Q: What does r2SCAN give for Co4NiGa5 in P4/mmm?
A: The C11 is 254 GPa, the C12 is 147 GPa, the C13 is 146 GPa, the C33 is 241 GPa, the C44 is 116 GPa and the C66 is 115 GPa.

Task: estimate the r2SCAN result for TlPO4 in Cmcm.
Answer: C11 183 GPa, C12 48.3 GPa, C13 70.6 GPa, C22 88.2 GPa, C23 39.9 GPa and C33 129 GPa